- trigonal BaSi2 (P-3m1, No. 164), (11-20) plane strained biaxially by -1.5%: WC N(E) within ~0.2 eV of E_F 0.347 states/eV per atom
- Hf2V2CN3 (Cmmm, No. 65): HSE06 hybrid DFT N(E) within ~0.2 eV of E_F 0.256 states/eV per atom
- MgRh5 (R32, No. 155): DFT (PBEsol) N(E) within ~0.2 eV of E_F 1.423 states/eV per atom, VRH shear modulus G 98.87 GPa, polycrystalline Young's modulus (Hill) 259.6 GPa, elastic constant C11 374.8 GPa, elastic constant C12 155.2 GPa, elastic constant C13 153.5 GPa
- CuPd5As (P4/mmm, No. 123): HSE06 hybrid DFT N(E) within ~0.2 eV of E_F 0.303 states/eV per atom
- PtNiAgAl3 (P4mm, No. 99), fixed PtNiCuAl3 cell: r2SCAN meta-GGA N(E) within ~0.2 eV of E_F 0.263 states/eV per atom
- Hf2TaAu (P4/mmm, No. 123): DFT (PBEsol) N(E) within ~0.2 eV of E_F 0.908 states/eV per atom, mean magnitude of the group velocity on the Fermi surface 4.218 10⁵ m/s, Drude ħω_p (rms average over x, y and z) 5.416 eV, ω_p (basal plane) 5.762 eV, ħω_p,c 4.646 eV, ρ × λ (directional average) 8.423 10⁻¹⁶ Ω m²
- Sr2GeAl7 (P-4m2, No. 115): mBEEF N(E) within ~0.2 eV of E_F 0.227 states/eV per atom
- CoSiN2 (P63/mmc, No. 194), fixed CoCN2 cell: vdW-DF2 N(E) within ~0.2 eV of E_F 0.580 states/eV per atom
- ZnSiAs2 (R3m): v2-sregTM N(E) within ~0.2 eV of E_F 0.121 states/eV per atom
- W2TiC2Si (Amm2, No. 38): rev-vdW-DF2 N(E) within ~0.2 eV of E_F 0.696 states/eV per atom
- AuCu2Sn (I-4m2, No. 119): DFT (PBEsol) N(E) within ~0.2 eV of E_F 0.275 states/eV per atom, VRH shear modulus G 22.36 GPa, polycrystalline Young's modulus (Hill) 63.42 GPa, elastic constant C11 148.8 GPa, elastic constant C12 122.2 GPa, elastic constant C13 113.5 GPa
- Lu2PbI2 (R-3m, No. 166): DFT-LDA N(E) within ~0.2 eV of E_F 0.148 states/eV per atom
- CaGeO (P4/nmm, No. 129), fixed CaGeN cell: HISS N(E) within ~0.2 eV of E_F 0.209 states/eV per atom
- Ru2RhPt (P2/m, No. 10): DFT (PBEsol) (remark: doubtful: the average over energy may be far from the value at the Fermi level itself, and can even change the other way) N(E) within ~0.2 eV of E_F 1.200 states/eV per atom
- WMo2Pt (P4/mmm, No. 123): rev-vdW-DF2 N(E) within ~0.2 eV of E_F 0.821 states/eV per atom, mean magnitude of the group velocity on the Fermi surface 5.955 10⁵ m/s
- Hf2Ge (I4/mcm, No. 140), +4.5% [001]/[110] shear strain: DFT (PBEsol) N(E) within ~0.2 eV of E_F 0.393 states/eV per atom, energy relative to the unstrained structure 14.05 meV atom⁻¹, shear component of the stress tensor 5.295 GPa
- Y2Au3Si (R-3m, No. 166): HSE06 hybrid DFT N(E) within ~0.2 eV of E_F 0.446 states/eV per atom
- Al5N2AsSb2 (R3m, No. 160): DFT-LDA N(E) within ~0.2 eV of E_F 0.320 states/eV per atom
- TiIrCu (Cmcm, No. 63): HSEsol N(E) within ~0.2 eV of E_F 0.184 states/eV per atom
- SrAs2 (P21/m, No. 11): r2SCAN meta-GGA N(E) within ~0.2 eV of E_F 0.058 states/eV per atom
- Ir2RhAl3 (Cmmm), -2% biaxial strain in the (001) plane: SCAN+rVV10 (remark: doubtful: the average over energy may be far from the value at the Fermi level itself, and can even change the other way) N(E) within ~0.2 eV of E_F 0.254 states/eV per atom
- Hf4ZnCu (P4/mmm, No. 123): LAK N(E) within ~0.2 eV of E_F 0.536 states/eV per atom
- ZnAu2Sn (Fm-3m, No. 225): mBEEF N(E) within ~0.2 eV of E_F 0.366 states/eV per atom, mean magnitude of the group velocity on the Fermi surface 11.56 10⁵ m/s
- WSiC2 (R3m, No. 160): DFT (PBEsol) N(E) within ~0.2 eV of E_F 0.403 states/eV per atom, mean magnitude of the group velocity on the Fermi surface 3.447 10⁵ m/s, VRH shear modulus G 114.8 GPa, polycrystalline Young's modulus (Hill) 296.0 GPa, elastic constant C11 429.2 GPa, elastic constant C12 138.4 GPa